r2SCAN with semicore states gives an O atom (bonded to 2 Ga and 1 Zn at 1.80 to 2.07 Å) in amorphous GaZnO_x (Ga/Zn = 1/2) (defect-free, melt-quenched sample 3) (remark: such values missed their lab check; a learned potential made the glass) a ¹⁷O QCC (C_Q) of 4.79 MHz.
rev-vdW-DF2 gives the reaction Ru(chd)(CO)3* → Ru(CO)3* + chd* on Ru(10-15) precovered with 5.9 CO per nm² (1.69 nm² cell, chd: 1,3-cyclohexadiene) (remark: this method missed its lab check on clean surfaces' barriers; the barrier may be far too high, as the path may not begin at the reactant's lowest pose; the clean surface was searched harder than the layer; it binds differently on the clean surface; DFT didn't follow the whole path; the clean surface's value is doubtful) a transition-state energy relative to that on the clean surface, both referenced to the gas phase of 0.65 eV.
ωB97M-V//ωB97X-D3(BJ) predicts that gaseous Y(tBu)2 (name: bis(tert-butyl)yttrium) (remark: not checked against measurements) has a first adiabatic ionization energy (cation relaxes to a rearranged structure) of 4.83 eV.
ωB97M-V with measured sublimation enthalpies and rev-vdW-DF2's formation energy of the solid gives the reaction 5 Mo(C6H6)2(g) + 3 SiH3CH3(g) → Mo5Si3(s) + 21/2 C6H6(g) + 15/2 H2(g) (remark: this method missed its lab check) an enthalpy of reaction at 298 K of -11.97 eV.
ωB97M-V/SMD//B3LYP-D4 predicts that the aqueous cleavage of the Si-Ge bond of Si(GeH3)(OH)2-GeH3 (a cluster model of SiGe) by HF (no further explicit waters, etchant at 1 mol/L, an alternative to the lowest path found, dissociative path) (remark: this method missed its lab check; ωB97M-V's barriers for Ge and SiGe are far above those from measured etch rates) has a Δ‡G at 25 °C (greatest increase from the reactants or any preceding local minimum) of 169.5 kJ mol⁻¹.
r2SCAN+rVV10 on rescaled r2SCAN geometries gives Br migration by the interstitial mechanism in TiSi (space group Pnma) (at rest Br takes a site of Si and pushes that atom out) (remark: not checked against measurements; the lowest interstitial has a host atom off its site, which may take a high barrier to reach; in the undisturbed crystal it would dissolve less, bind to vacancies more strongly and perhaps move faster; the small cell strains the interstitial, raising its energy; the small cell strains the saddle, raising its energy; reaching this path from the most stable site may cost more) a classical energy barrier to three-dimensional migration (no ZPE) of 1.80 eV and an E_m for 3D diffusion (incl. r2SCAN ZPE) of 1.79 eV.
r2SCAN on r2SCAN+rVV10 geometries predicts that intact adsorbed EtOH on hydroxylated α-Al2O3(1-102), with 4.1 terminal OH and 4.1 bridging OH per nm² (coverage 0.82 per nm²) has a change in vacuum level on adsorption (after minus before) of -0.38 eV.
DD-RSH-CAM + a hydrogenic model with r2SCAN's band mass gives a Cu interstitial (Cuᵢ) in ordered ZnSe₀.₂₅S₀.₇₅ (space group P4̄3m) (ordered phase of the alloy) (remark: a lower state may be missing; less sure for a partly filled d or f shell; this method missed its lab check) a charge-state transition level (+1/0) referenced to the VBM of 3.67 eV and a charge-state transition level (+1/0) under the CBM of 0.03 eV.